DFT results

According to hybrid DFT (HSE06), a magnesium substitutional on silver (next to 12 Ag) in AuAg7 [Fm-3m] (1 in 28) has a substitution energy of -0.60 eV.

At the DFT (PBEsol) level, Ni substituting for Pd (next to 2 Ga, 2 In and 7 Pd) in Pd8InGa2 [Immm] (1 in 24) shows a substitution energy of 0.72 eV.